DFT results

| compound | symmetry | functional | remark | result |
|---|---|---|---|---|
| tetragonal Ag₅(PO₄)Te | P4/nmm, tetragonal | r2SCAN | - | phonon cutoff frequency 1017 cm-1; highest long-wavelength LO phonon frequency ω_LO 1017 cm-1; average phonon frequency 274 cm-1; Debye temperature θ_D from the average phonon frequency 525 K; largest frequency gap in the phonon band structure 337 cm-1; zero-point energy correction 50.9 meV/atom |
| monoclinic FeTaO₄ | P2/c, monoclinic | r2SCAN+U | - | phonon cutoff frequency 826 cm-1; average phonon frequency 377 cm-1; Debye temperature θ_D from the average phonon frequency 723 K; largest frequency gap in the phonon band structure 0 cm-1; zero-point energy correction 70.1 meV/atom; specific heat capacity at constant volume c_V (T = 298 K) 0.373 kJ/(kg K) |
| Cu2HfTe3 | C2/m | r2SCAN | may be too low, without LO-TO splitting | phonon cutoff frequency 212 cm-1 |
| tetragonal Ba₂Ag₂SeSF₂ | P4mm, tetragonal | r2SCAN | - | phonon cutoff frequency 345 cm-1; highest long-wavelength LO phonon frequency ω_LO 345 cm-1; average phonon frequency 137 cm-1; Debye temperature θ_D from the average phonon frequency 262 K; largest frequency gap in the phonon band structure 0 cm-1; zero-point energy correction 25.4 meV/atom |